Calculated properties

## Cu2MgO3 [Pmmn]
r2SCAN+U results
bulk modulus: 112 GPa

## orthorhombic ScHf₂N₃ [Immm]
r²SCAN results
shear modulus: 186 GPa
Young's modulus: 450 GPa

## K3Y(BO3)2 [Pnnm], (100) surface
r²SCAN results
surface energy: 0.7 J/m2

## trigonal AlSnO₃ [P3̄1m]
HSE06 results
theoretical band gap: 3.5 eV

## alpha-BeCl₂
HSE06+D3 results
formation energy: -1.6 eV/atom
experimental value: formation enthalpy -494 kJ/mol (SiS2 type)

## rhombohedral Tb₃Co₇Be₂ [R3̄m]
r²SCAN results
remark: 4f moments left out
largest atomic moment: 1.62 μB
magnetisation: 0.00 T
size of the spin polarisation at Fermi level: 0.00 %
lead of parallel spins over the best other order: -5 meV per magnetic atom

## Cs2IrOCl5 [I4mm], (213) surface
r²SCAN results
surface energy: 0.1 J/m2

## rhombohedral MgZnTeS [R3m]
r²SCAN results
electronic permittivity by r2SCAN: 5.56